DFT results

ordered Mg0.5Zn0.5O (space group Pmc21), ε = +3% along [100], all other strain components zero by DFT (PBEsol) → lowest zone-centre optic mode frequency (negative when imaginary) 101.5 cm-1, direction-averaged optical dielectric constant 3.819, directionally averaged long-wavelength refractive index 1.954
AlO3Sc (space group R3c) by GW (G0W0 from PBE) → calculated minimum vertical band gap 7.391 eV